Relaxed structures from a DFT study of these cases:
- an O vacancy with added H near the interface of Al2O3 on In-terminated InP(001)
- an O vacancy near the interface of Al2O3 on In-terminated InP(001)

They can include metastable forms and reference structures, such as a clean host or a free molecule. Learned potentials proposed many of the starting structures, and made any amorphous part.

A periodic cell (Al58H3In56O97P48, net moment 1 μB), relaxed in r2SCAN:
262
Lattice="11.8136 0 0 0 11.8136 0 0.3338 0.4991 31.6408" pbc="T T T"
In 6.51 5.693 0.032
In 0.515 0.138 0.087
O 7.886 10.841 0.109
In 9.026 3.044 0.174
In 2.786 3.297 0.219
In 11.531 6.297 0.19
In 6.07 0.059 0.403
In 8.933 9.231 0.907
In 2.95 9.113 1.035
P 4.521 4.774 1.522
P 7.404 1.796 1.686
P 10.293 4.666 1.703
P 1.537 1.741 1.819
P 1.36 7.435 1.846
P 7.311 7.507 1.763
P 10.636 10.805 1.847
P 4.557 10.688 2.037
In 5.885 3.301 3.125
In 8.954 0.334 3.185
In 11.822 3.225 3.187
In 3.066 6.091 3.201
In 8.843 6.123 3.248
In 0.037 9.141 3.301
In 2.967 0.367 3.38
In 5.972 9.026 3.355
P 4.518 1.831 4.726
P 10.339 1.819 4.723
P 1.528 4.667 4.67
P 7.354 4.683 4.712
P 10.339 7.629 4.692
P 7.484 10.617 4.663
P 4.398 7.629 4.752
P 1.529 10.604 4.767
In 5.976 0.279 6.143
In 11.863 6.177 6.137
In 11.815 0.299 6.159
In 2.979 3.237 6.2
In 8.854 3.254 6.2
In 5.918 6.176 6.197
In 2.976 9.145 6.243
In 8.904 9.139 6.177
P 1.477 1.767 7.642
P 10.351 4.745 7.63
P 7.387 7.693 7.635
P 10.351 10.638 7.641
P 4.466 10.658 7.64
P 7.396 1.765 7.662
P 4.431 4.725 7.666
P 1.466 7.67 7.657
In 2.957 0.3 9.117
In 8.878 0.293 9.124
In 5.915 3.254 9.126
In 11.807 3.253 9.105
In 2.951 6.202 9.118
In 8.877 6.229 9.103
In 5.914 9.17 9.116
In 11.807 9.165 9.122
P 4.419 1.794 10.579
P 10.324 1.799 10.59
P 1.452 4.748 10.571
P 7.38 4.774 10.571
P 4.423 7.688 10.568
P 10.323 7.707 10.598
P 7.383 10.646 10.582
P 1.45 10.659 10.587
In 5.926 0.341 12.039
In 2.936 3.285 12.029
In 8.842 3.296 12.048
In 2.911 9.141 12.018
In 11.789 0.328 12.079
In 5.909 6.248 12.064
In 11.801 6.222 12.057
In 8.822 9.162 12.071
P 4.437 10.608 13.408
P 1.459 1.846 13.504
P 7.318 1.891 13.516
P 4.41 4.766 13.506
P 10.321 4.762 13.531
P 1.45 7.695 13.539
P 10.227 10.704 13.52
P 7.362 7.702 13.589
In 2.995 0.299 14.821
In 11.698 9.184 14.924
In 8.79 0.442 15.004
In 11.806 3.32 15.023
In 8.804 6.147 15.04
In 2.954 6.21 15
In 5.874 9.252 15.005
In 5.806 3.305 15.055
P 1.397 10.749 16.206
P 4.4 1.677 16.424
P 7.129 10.948 16.438
P 10.357 1.812 16.454
P 1.583 4.675 16.528
P 4.493 7.666 16.488
P 10.172 7.768 16.48
P 7.37 4.65 16.597
In 2.819 9.193 17.518
In 0.207 6.472 17.558
In 8.749 9.575 17.718
In 6.311 6.527 17.921
In 11.859 0.29 17.971
In 2.7 2.642 18.012
In 8.888 3.092 18.064
In 5.977 0.703 18.287
O 1.32 7.954 18.399
O 10.301 10.823 18.485
O 7.329 8.136 18.594
O 7.823 1.511 19.065
O 4.521 3.117 19.181
H 9.706 4.141 19.192
O 2.461 10.111 19.368
H 1.828 5.057 19.747
O 8.142 10.32 19.693
O 4.392 0.498 19.778
O 3.265 5.727 19.772
O 5.99 5.798 19.925
Al 1.165 8.849 19.91
O 0.908 4.668 19.995
Al 4.63 4.656 19.974
Al 6.876 9.146 20.003
O 5.237 9.672 20.029
Al 9.877 10.605 20.226
Al 1.205 2.87 20.258
Al 3.855 10.662 20.336
O 11.571 9.754 20.479
Al 4.446 2.082 20.782
O 11.794 7.236 20.783
Al 8.068 1.345 20.864
O 11.497 2.412 20.991
O 6.309 2.029 21.118
O 9.814 0.397 21.18
Al 3.137 6.748 21.176
O 2.333 8.269 21.163
O 2.644 2.829 21.291
Al 0.444 5.697 21.411
O 7.157 8.072 21.439
Al 6.19 6.588 21.539
O 8.594 2.99 21.619
O 4.816 3.904 21.594
O 9.479 9.625 21.739
Al 10.97 8.527 21.752
O 3.101 10.605 22.035
Al 10.293 3.289 22.059
Al 6.719 3.555 22.102
O 7.491 11.901 22.096
Al 11.324 0.9 22.167
O 2.111 5.647 22.199
O 4.556 6.808 22.189
O 10.927 4.932 22.315
O 4.346 1.038 22.369
O 6.959 5.317 22.522
O 1.252 0.858 22.65
Al 3.084 4.031 22.619
O 9.859 7.425 22.733
Al 8.389 8.499 22.73
Al 2.183 9.196 22.692
Al 6.057 0.941 22.764
O 0.395 8.997 22.961
Al 8.995 11.313 23.027
Al 2.893 12.061 23.058
O 10.937 2.26 23.393
O 10.852 11.413 23.37
O 6.568 2.56 23.544
Al 10.257 6.006 23.66
O 1.604 3.696 23.786
O 4.147 4.691 23.884
O 2.939 8.095 23.867
Al 3.784 6.505 23.992
O 8.48 9.878 23.953
O 8.851 0.99 24.146
Al 1.183 2.004 24.066
O 7.554 7.59 24.075
Al 7.307 5.877 24.206
Al 11.86 10.241 24.178
O 8.973 5.083 24.409
O 1.871 10.377 24.382
O 6.198 12.12 24.54
O 2.842 1.263 24.56
O 11.721 6.302 24.617
Al 7.354 1.628 24.784
Al 1.175 5.053 24.909
O 5.235 6.71 24.964
Al 10.271 1.556 25.117
Al 2.445 8.959 25.335
O 12.067 1.369 25.414
Al 5.035 4.654 25.431
O 6.803 4.709 25.422
O 2.612 5.886 25.426
Al 8.139 8.846 25.358
O 10.983 9.521 25.513
O 6.33 9.474 25.618
O 9.438 7.508 25.773
Al 8.516 4.054 25.905
Al 11.374 7.723 25.907
O 10.212 3.25 25.971
Al 6.081 11.169 26.04
Al 3.732 1.42 26.097
O 4.616 3.003 26.145
Al 5.394 8.073 26.105
O 7.828 2.419 26.229
O 1.257 8.269 26.415
O 1.038 4.217 26.481
O 3.746 8.696 26.466
O 9.732 12.219 26.515
O 4.576 11.792 26.708
O 8.568 9.644 26.946
Al 0.76 0.934 27.025
Al 10.238 10.463 26.951
O 4.501 5.319 27.096
Al 2.624 5.039 27.187
O 11.11 6.493 27.225
O 2.398 1.428 27.306
Al 11.396 3.547 27.263
Al 9.344 6.589 27.273
O 6.562 7.402 27.305
O 12.083 11.133 27.272
O 8.677 4.982 27.444
O 6.937 12.02 27.391
Al 8.417 1.227 27.598
Al 2.603 8.034 27.822
Al 4.833 3.618 27.913
O 11.533 1.95 28.057
O 1.927 6.372 28.149
Al 5.557 6.292 28.348
Al 7.645 8.791 28.305
O 3.088 3.752 28.41
O 10.808 9.403 28.465
Al 5.39 12.11 28.516
O 4.897 2.022 28.593
Al 12.088 6.09 28.599
O 4.146 7.495 28.645
O 6.184 4.584 28.683
O 8.857 7.419 28.694
O 6.087 9.653 28.661
O 8.586 2.625 28.757
O 11.658 4.389 28.839
Al 0.415 10.336 28.814
Al 7.913 4.21 28.926
O 2 9.48 28.905
Al 3.079 1.889 28.952
O 9.214 12.065 29.039
O 3.69 11.907 29.318
Al 10.648 1.191 29.434
Al 5.179 8.534 29.63
Al 10.017 8.364 29.712
O 11.475 7.085 29.831
O 8.47 9.492 29.805
O 11.788 11.688 29.921
O 6.162 7.085 29.967
Al 3.031 10.482 29.997
Al 8.034 11.166 30.001
O 6.45 12.009 30
O 1.747 2.121 30.149
Al 0.577 3.462 30.192
O 8.165 4.814 30.618
O 10.919 2.455 30.741
O 4.187 9.375 30.761
H 4.305 2.928 30.899
O 1.297 4.724 31.187
O 2.124 10.848 31.446
O 10.395 8.434 31.459

A periodic cell (Al58H3In56O97P48, net moment 1 μB), relaxed in r2SCAN:
262
Lattice="11.8136 0 0 0 11.8136 0 0.3338 0.4991 31.6408" pbc="T T T"
In 6.495 5.697 0.033
In 0.508 0.144 0.094
O 7.877 10.843 0.115
In 9.007 3.048 0.178
In 2.772 3.292 0.221
In 11.527 6.282 0.185
In 6.055 0.047 0.413
In 8.911 9.215 0.901
In 2.931 9.1 1.022
P 4.516 4.75 1.527
P 7.397 1.779 1.692
P 10.286 4.652 1.707
P 1.535 1.726 1.825
P 1.355 7.413 1.843
P 7.302 7.487 1.775
P 10.629 10.774 1.846
P 4.547 10.659 2.04
In 5.87 3.266 3.135
In 8.939 0.295 3.185
In 11.801 3.193 3.193
In 3.049 6.057 3.205
In 8.831 6.091 3.259
In 11.833 9.102 3.305
In 2.954 0.33 3.387
In 5.953 8.991 3.366
P 4.509 1.783 4.739
P 10.329 1.77 4.726
P 1.518 4.621 4.676
P 7.348 4.636 4.72
P 10.336 7.581 4.709
P 7.476 10.57 4.671
P 4.388 7.58 4.759
P 1.521 10.553 4.771
In 5.96 0.214 6.159
In 11.796 0.237 6.161
In 2.955 3.177 6.213
In 8.837 3.19 6.208
In 5.901 6.116 6.205
In 11.85 6.111 6.159
In 8.887 9.081 6.191
In 2.958 9.082 6.253
P 10.343 4.66 7.646
P 7.375 7.62 7.646
P 1.461 1.687 7.652
P 7.39 1.69 7.677
P 4.417 4.659 7.674
P 1.464 7.596 7.676
P 4.458 10.576 7.657
P 10.345 10.572 7.652
In 2.932 0.207 9.125
In 8.867 0.211 9.146
In 11.779 3.146 9.13
In 5.89 3.172 9.128
In 2.945 6.125 9.148
In 8.858 6.14 9.109
In 5.893 9.073 9.142
In 11.793 9.085 9.133
P 4.396 1.701 10.575
P 10.312 1.688 10.647
P 1.443 4.64 10.571
P 7.361 4.678 10.573
P 4.425 7.585 10.623
P 10.311 7.615 10.594
P 7.379 10.545 10.595
P 1.447 10.553 10.613
In 5.897 0.236 12.022
In 2.915 3.176 12.042
In 11.781 6.11 12.038
In 8.794 3.196 12.069
In 5.916 6.122 12.119
In 2.895 9.036 12.069
In 8.809 9.046 12.086
In 11.779 11.999 12.132
P 4.442 10.517 13.434
P 1.445 1.739 13.53
P 7.257 1.778 13.524
P 4.409 4.615 13.537
P 10.257 4.705 13.515
P 1.448 7.522 13.546
P 7.386 7.577 13.635
P 10.244 10.512 13.573
In 8.744 0.291 14.935
In 3.012 12.031 14.854
In 11.747 3.264 14.961
In 2.944 6.045 15.03
In 11.648 8.88 14.991
In 5.878 9.127 15.01
In 5.727 3.119 15.134
In 8.838 6.065 15.155
P 1.409 10.519 16.08
P 10.241 1.756 16.337
P 7.205 10.76 16.442
P 1.547 4.497 16.497
P 4.488 7.548 16.485
P 4.372 1.482 16.624
P 7.306 4.546 16.62
P 10.325 7.474 16.725
In 2.803 9.056 17.514
In 11.861 12.037 17.601
In 8.915 9.429 17.697
In 2.229 2.293 17.884
In 6.339 6.492 17.931
In 8.799 2.951 18.041
In 0.402 6.084 18.084
H 4.783 2.958 18.278
O 10.394 10.871 18.445
O 1.313 7.897 18.458
In 6.043 12.033 18.469
O 7.294 8.146 18.585
O 7.779 1.379 19.102
O 4.68 3.266 19.19
H 9.672 3.943 19.168
O 2.511 10.094 19.328
O 8.263 10.295 19.615
O 3.443 5.951 19.681
O 4.254 0.656 19.797
O 5.423 10.135 19.815
O 0.586 4.806 19.879
Al 1.158 8.867 19.921
Al 6.936 9.218 19.95
Al 4.686 4.821 19.992
O 6.136 5.828 19.977
Al 1.157 3.139 20.217
Al 9.946 10.688 20.194
Al 3.82 10.8 20.298
O 11.611 9.853 20.498
Al 4.427 2.162 20.817
O 11.785 7.353 20.784
Al 8.072 1.398 20.885
O 11.526 2.475 20.992
O 6.305 2.09 21.14
Al 3.133 6.802 21.134
O 9.834 0.466 21.172
O 2.626 2.972 21.212
O 2.345 8.333 21.174
Al 0.402 5.768 21.338
O 7.106 8.209 21.442
O 8.599 3.052 21.618
O 4.804 3.965 21.559
Al 6.214 6.666 21.567
O 9.492 9.727 21.742
Al 10.978 8.627 21.774
Al 10.313 3.363 22.044
O 3.138 10.666 22.014
Al 6.747 3.624 22.104
O 2.087 5.682 22.098
O 7.493 11.95 22.093
Al 11.357 0.984 22.156
O 4.556 6.871 22.175
O 10.912 5.017 22.324
O 4.338 1.13 22.4
Al 3.061 4.121 22.583
O 6.956 5.388 22.555
O 1.281 0.929 22.651
O 9.857 7.514 22.729
Al 8.391 8.594 22.729
Al 2.205 9.26 22.686
Al 6.061 1.016 22.768
O 0.416 9.071 22.975
Al 9.026 11.375 23.006
Al 2.901 12.109 23.08
O 10.954 2.333 23.388
O 10.882 11.491 23.365
O 6.583 2.631 23.55
Al 10.252 6.088 23.661
O 1.615 3.768 23.773
O 4.149 4.757 23.856
O 2.965 8.162 23.861
Al 3.816 6.575 23.985
O 8.498 9.958 23.957
O 8.867 1.053 24.13
Al 1.198 2.075 24.065
O 7.565 7.671 24.064
Al 7.287 5.962 24.239
Al 11.886 10.324 24.182
O 8.969 5.176 24.432
O 1.913 10.454 24.364
O 6.207 12.185 24.539
O 2.844 1.318 24.578
O 11.728 6.379 24.61
Al 7.373 1.686 24.779
Al 1.18 5.126 24.897
O 5.279 6.774 24.942
Al 10.285 1.618 25.104
Al 2.471 9.025 25.327
O 0.267 1.432 25.412
Al 5.037 4.673 25.408
O 6.802 4.755 25.429
O 2.627 5.952 25.407
Al 8.161 8.918 25.357
O 11.004 9.592 25.509
O 6.35 9.536 25.62
O 9.454 7.578 25.768
Al 8.523 4.112 25.9
Al 11.392 7.791 25.9
O 10.223 3.31 25.96
Al 6.093 11.229 26.038
Al 3.737 1.462 26.108
O 4.621 3.042 26.134
Al 5.421 8.13 26.102
O 7.843 2.472 26.227
O 1.279 8.338 26.402
O 9.744 0.463 26.506
O 1.05 4.278 26.467
O 3.771 8.749 26.454
O 4.584 11.834 26.711
Al 0.769 0.993 27.024
O 8.587 9.704 26.95
Al 10.254 10.523 26.953
O 4.514 5.363 27.069
Al 2.639 5.092 27.173
O 11.128 6.553 27.214
O 2.407 1.475 27.319
Al 11.408 3.602 27.252
Al 9.361 6.64 27.259
O 6.586 7.446 27.294
O 12.094 11.19 27.271
O 8.693 5.033 27.442
O 6.945 12.075 27.391
Al 8.429 1.276 27.592
Al 2.624 8.088 27.809
Al 4.843 3.666 27.899
O 11.539 2.006 28.053
O 1.945 6.427 28.13
Al 5.575 6.333 28.331
Al 7.674 8.836 28.305
O 3.102 3.807 28.4
O 10.831 9.445 28.462
Al 5.403 12.165 28.519
O 4.906 2.072 28.583
Al 12.108 6.141 28.584
O 4.169 7.539 28.625
O 6.197 4.627 28.663
O 8.879 7.461 28.687
O 6.117 9.686 28.673
O 8.602 2.669 28.751
O 11.673 4.442 28.83
Al 0.436 10.382 28.806
Al 7.926 4.252 28.92
O 2.025 9.532 28.887
Al 3.09 1.943 28.962
O 9.223 12.105 29.034
O 3.709 11.957 29.332
Al 10.655 1.236 29.425
Al 5.199 8.565 29.628
Al 10.042 8.396 29.709
O 11.515 7.136 29.825
O 8.501 9.532 29.803
O 11.797 11.732 29.914
O 6.168 7.107 29.965
Al 3.052 10.524 29.994
Al 8.045 11.202 30.001
O 6.463 12.051 30
O 1.748 2.167 30.146
Al 0.57 3.498 30.187
O 8.16 4.832 30.621
O 10.915 2.492 30.734
O 4.199 9.403 30.754
H 4.284 2.932 30.88
O 1.29 4.75 31.197
O 2.123 10.859 31.437
O 10.375 8.411 31.466

A periodic cell (Al58H3In56O97P48, charge -1), relaxed in r2SCAN:
262
Lattice="11.8136 0 0 0 11.8136 0 0.3338 0.4991 31.6408" pbc="T T T"
In 6.508 5.708 0.027
In 0.522 0.141 0.1
O 7.894 10.84 0.116
In 9.022 3.059 0.178
In 2.789 3.311 0.229
In 11.53 6.306 0.198
In 6.078 0.059 0.414
In 8.941 9.234 0.929
In 2.955 9.114 1.033
P 4.531 4.777 1.524
P 7.412 1.8 1.689
P 10.297 4.669 1.707
P 1.548 1.744 1.823
P 1.367 7.437 1.848
P 7.317 7.507 1.77
P 10.648 10.805 1.86
P 4.562 10.685 2.039
In 5.894 3.302 3.138
In 8.962 0.336 3.2
In 11.828 3.225 3.199
In 3.073 6.092 3.212
In 8.85 6.122 3.264
In 0.049 9.139 3.321
In 2.976 0.366 3.394
In 5.978 9.025 3.369
P 4.531 1.827 4.733
P 10.351 1.817 4.731
P 1.54 4.664 4.673
P 7.366 4.677 4.722
P 10.354 7.622 4.703
P 7.496 10.613 4.668
P 4.408 7.624 4.759
P 1.544 10.6 4.779
In 5.99 0.272 6.163
In 11.827 0.295 6.18
In 2.99 3.235 6.215
In 8.867 3.247 6.223
In 0.065 6.167 6.161
In 5.93 6.171 6.217
In 8.916 9.133 6.194
In 2.991 9.138 6.266
P 1.492 1.764 7.649
P 10.371 4.73 7.645
P 7.403 7.684 7.643
P 10.364 10.63 7.65
P 7.413 1.752 7.676
P 4.445 4.717 7.677
P 1.486 7.657 7.673
P 4.486 10.646 7.654
In 2.973 0.297 9.132
In 5.927 3.242 9.149
In 11.821 3.234 9.144
In 8.898 6.22 9.123
In 5.935 9.158 9.146
In 11.821 9.154 9.144
In 8.895 0.28 9.156
In 2.972 6.191 9.154
P 4.434 1.78 10.592
P 10.35 1.767 10.622
P 1.465 4.738 10.591
P 7.408 4.754 10.573
P 4.454 7.672 10.594
P 10.339 7.697 10.61
P 7.408 10.626 10.607
P 1.466 10.656 10.585
In 2.925 9.143 12.029
In 5.941 0.324 12.067
In 11.807 0.281 12.139
In 2.942 3.263 12.059
In 8.861 3.279 12.075
In 5.958 6.227 12.096
In 11.819 6.219 12.095
In 8.857 9.152 12.12
P 4.448 10.597 13.427
P 1.47 1.822 13.528
P 7.35 1.855 13.529
P 4.435 4.751 13.498
P 10.328 4.753 13.541
P 1.451 7.731 13.54
P 7.416 7.671 13.626
P 10.28 10.636 13.595
In 2.97 0.243 14.873
In 8.858 0.433 15.035
In 5.808 3.263 15.048
In 2.974 6.248 14.953
In 5.894 9.222 15.007
In 11.788 3.295 15.051
In 8.884 6.147 15.132
In 11.723 9.112 15.101
P 1.352 10.795 16.311
P 4.416 1.643 16.428
P 1.62 4.717 16.406
P 7.221 10.857 16.433
P 10.412 1.758 16.512
P 4.505 7.658 16.487
P 7.352 4.626 16.577
P 10.329 7.577 16.679
In 2.796 9.169 17.497
In 8.822 9.433 17.721
In 2.731 2.828 17.918
In 6.283 6.469 17.942
In 8.866 3.06 18.013
In 0.363 6.179 18.023
In 6.039 0.603 18.2
In 11.928 0.332 18.329
O 1.326 7.956 18.441
O 10.313 10.729 18.486
O 7.322 8.07 18.614
O 7.806 1.479 19.08
O 4.595 3.123 19.126
H 9.535 4.09 19.244
O 2.499 10.136 19.372
O 3.403 5.875 19.611
O 8.121 10.288 19.696
O 4.538 0.477 19.809
O 0.426 4.743 19.753
Al 0.906 3.011 19.876
Al 4.598 4.671 19.928
Al 1.18 8.919 19.9
O 6.067 5.685 19.968
Al 6.876 9.103 19.995
O 5.235 9.607 20.052
Al 9.856 10.58 20.201
Al 3.901 10.658 20.33
O 11.606 9.814 20.546
Al 4.593 2.108 20.684
O 11.73 7.27 20.749
Al 8.078 1.338 20.851
O 11.421 2.412 20.963
Al 3.105 6.739 21.06
O 9.762 0.374 21.207
O 6.363 2.188 21.164
O 2.228 2.854 21.213
Al 0.358 5.677 21.245
O 2.311 8.274 21.157
O 4.458 3.847 21.506
Al 6.162 6.559 21.523
O 7.149 8.038 21.456
H 1.86 2.062 21.686
O 8.668 2.984 21.687
O 9.474 9.626 21.735
Al 10.983 8.543 21.762
O 2.031 5.61 22.013
Al 11.334 0.898 22.095
Al 10.364 3.309 22.085
O 4.508 6.783 22.149
O 3.146 10.608 22.052
O 7.443 11.956 22.101
Al 7.003 3.557 22.182
O 4.314 1.131 22.341
O 10.926 4.958 22.341
Al 2.984 4.091 22.547
O 1.305 0.921 22.607
O 6.913 5.307 22.564
Al 8.386 8.504 22.724
Al 2.198 9.188 22.669
Al 6.029 1.017 22.782
O 9.863 7.451 22.758
O 0.413 8.975 22.993
Al 9.009 11.324 22.968
Al 2.925 12.044 23.086
O 10.902 11.423 23.328
O 11.003 2.25 23.402
O 6.612 2.592 23.59
Al 10.252 6.023 23.666
O 1.597 3.71 23.789
O 4.102 4.71 23.847
Al 3.817 6.524 23.943
O 2.959 8.107 23.858
O 8.486 9.911 23.936
O 8.879 0.986 24.135
Al 1.152 2.022 24.081
O 7.565 7.624 24.096
Al 11.871 10.246 24.17
Al 7.241 5.926 24.25
O 8.94 5.119 24.418
O 1.888 10.405 24.372
O 6.173 12.151 24.546
O 2.829 1.257 24.572
O 11.71 6.315 24.641
Al 7.386 1.604 24.798
Al 1.172 5.077 24.906
O 5.28 6.724 24.909
Al 10.282 1.558 25.12
Al 8.16 8.882 25.347
Al 2.455 8.97 25.317
O 12.072 1.359 25.433
Al 5.004 4.616 25.388
O 6.776 4.706 25.437
O 2.613 5.91 25.417
O 10.99 9.549 25.515
O 6.338 9.499 25.612
O 9.45 7.539 25.783
Al 8.505 4.069 25.896
Al 11.378 7.739 25.904
O 10.218 3.264 25.957
Al 6.072 11.183 26.044
Al 3.72 1.415 26.106
O 4.599 2.994 26.132
Al 5.411 8.084 26.073
O 7.845 2.423 26.23
O 1.266 8.293 26.407
O 3.76 8.694 26.444
O 9.733 0.419 26.522
O 1.04 4.228 26.476
O 4.567 11.791 26.72
O 8.572 9.668 26.946
Al 0.76 0.944 27.047
Al 10.246 10.479 26.956
O 4.503 5.324 27.06
Al 2.626 5.057 27.173
O 11.115 6.514 27.233
O 2.398 1.436 27.323
Al 11.396 3.562 27.259
Al 9.35 6.603 27.269
O 6.563 7.411 27.284
O 12.082 11.145 27.29
O 8.68 4.994 27.437
O 6.936 12.038 27.387
Al 8.42 1.241 27.606
Al 2.608 8.047 27.806
Al 4.835 3.631 27.893
O 11.526 1.966 28.061
O 1.929 6.388 28.141
Al 5.557 6.301 28.323
Al 7.647 8.807 28.296
O 3.095 3.771 28.4
O 10.811 9.411 28.473
Al 5.396 12.124 28.523
O 4.903 2.037 28.584
Al 12.093 6.103 28.603
O 4.148 7.5 28.631
O 6.182 4.598 28.666
O 8.855 7.43 28.69
O 6.086 9.661 28.65
O 8.576 2.64 28.76
O 11.663 4.401 28.837
Al 0.418 10.342 28.827
Al 7.911 4.227 28.921
O 2.011 9.493 28.898
Al 3.087 1.911 28.962
O 9.218 12.081 29.047
O 3.701 11.925 29.332
Al 10.654 1.203 29.444
Al 5.181 8.539 29.618
Al 10.013 8.372 29.714
O 11.476 7.093 29.838
O 8.468 9.503 29.797
O 11.791 11.698 29.931
O 6.164 7.091 29.951
Al 3.041 10.493 29.995
Al 8.043 11.175 30.009
O 6.458 12.017 30.003
O 1.744 2.133 30.144
Al 0.577 3.474 30.194
O 8.162 4.827 30.613
O 10.918 2.47 30.742
O 4.193 9.378 30.753
H 4.284 2.941 30.878
O 1.301 4.735 31.186
O 2.127 10.849 31.442
O 10.392 8.444 31.459
